First-principles data

A Zn atom (bonded to 4 O; 2.92 Å from the defect) at interstitial H (charge +1; as a hydroxyl; nearest metals Ga at 2.4 Å, Ga at 2.4 Å, Zn at 2.4 Å, Ga at 2.7 Å and Zn at 2.9 Å) in In-Ga-Zn oxide (amorphous, 1:2:1 metal atomic ratio) was studied in r²SCAN (remark: such values missed their lab check; a learned potential made the glass), where its quadrupole coupling C_Q of ⁶⁷Zn equals -21.0 MHz and its field-gradient asymmetry η equals 0.12.

Within PBEsol, Cu_4 on α-cristobalite SiO2(101) with 4.9 Cl/nm² (lowest total energy among the structures sampled, no cluster-surface reaction) (remark: the same calculation in r2SCAN+rVV10 missed its lab check; rests on an intact structure that is metastable against reacting with the surface; the flat form isn't level) is found to have a binding energy per atom against isolated adatoms (positive if bound) of 1.89 eV, an energy per atom relative to the bulk metal of 2.02 eV, a binding energy per atom against free atoms (positive if bound) of 2.05 eV and an energy to split into adsorbed clusters of 2 and 2 atoms of 1.37 eV.

Within HSE06 band edges on the r2SCAN+rVV10 line-up, a shorted capacitor of polar (Pca21) Hf0.5Zr0.5O2 (111) between Ru(0001) electrodes (6 cation planes thick, ordered alloy, hcp Ru strained to fit the film, abrupt single-domain model, polarization counted from cubic fluorite, with 1/4 O added for each outermost cation at its top interface, polarized away from the top interface) (remark: this method missed its lab check) is found to have an electron barrier (interface that the polarization points away from) of 2.32 eV, an electron barrier (interface that the polarization points toward) of 2.47 eV, a hole barrier (interface that the polarization points away from) of 3.41 eV and a hole barrier (interface that the polarization points toward) of 3.27 eV.

The reaction Al-O + H2O → Al-OH + H-O of one molecule with one Al-O bond in non-crystalline Zr2Al2O7 (attack on Al in one AlO5 unit, breaking a representative 2.08 Å bond to O with 2 Al and 2 Zr neighbors at 91°, 94° and 109° to that bond) was studied in transition-state theory on r2SCAN+rVV10 (remark: not checked against measurements; a learned potential made the glass; other bonds change too; may be several orders of magnitude too high; the search is unsure in glasses with a metal; no tunnelling or back reaction), where its log10 of the rate constant in s⁻¹ (once the molecule is beside the bond, 25 °C) equals 2.3 and its log10 of the rate per bond in s⁻¹ (in equilibrium with the gas at 1 bar, 25 °C) equals -21.7.

a wurtzite Al0.67Sc0.33N(0001) capacitor with short-circuited Pt(111) electrodes (8 cation planes thick, ordered alloy with zigzag chains of the rarer cation, fcc Pt strained to fit the film, abrupt single-domain model, with Al in place of all the outermost cations at its top interface, polarized toward the top interface, planes counted from the interface that the polarization points away from) was studied in r2SCAN+rVV10 (remark: not checked against measurements), where its mean cation Bader charge in cation plane 1 equals 2.23 e, its mean cation Bader charge in cation plane 2 equals 2.23 e, its mean cation Bader charge in cation plane 3 equals 2.23 e, its mean cation Bader charge in cation plane 4 equals 2.23 e, its mean cation Bader charge in cation plane 5 equals 2.23 e and its mean cation Bader charge in cation plane 6 equals 2.23 e.

The reaction SiH4(g) + H* → SiH3* + H2(g) (exchange with a surface group; the molecule's Si atom gives one of its own H atoms to the leaving group, and takes the surface's) at a surface Si atom on H-covered Si(111) (1.15 nm² cell) was studied in transition-state theory on r2SCAN+rVV10 (remark: not checked against measurements), where its log10 of the rate of crossing the barrier in s⁻¹ (from the gas at 1 Torr, per free site, 400 °C) equals -11.0, its log10 of the rate of crossing the barrier in s⁻¹ (from the gas at 1 Torr, per free site, 600 °C) equals -7.0, its log10 of the rate of crossing the barrier in s⁻¹ (from the gas at 1 Torr, per free site, 800 °C) equals -4.5 and its log10 of the rate of crossing the barrier in s⁻¹ (from the gas at 1 Torr, per free site, 1000 °C) equals -2.7.

Within r2SCAN+rVV10, hydroxylated bixbyite In2O3(111), with 3.4 bridging OH per nm², after replacing 1.1 OH per nm² by Cl (1.78 nm² cell) is found to have a number of broken back bonds in the cell of 0.0.

MoCpN adsorbed on Mo(111) was studied in rev-vdW-DF2, where its shortest bond from adsorbate Mo to surface Mo equals 2.51 Å, its shortest bond from adsorbate N to surface Mo equals 2.00 Å, its longest Mo-C bond length within the adsorbate equals 2.38 Å, its longest C-C bond length within the adsorbate equals 1.44 Å and its Mo-N bond length within the adsorbate equals 1.94 Å.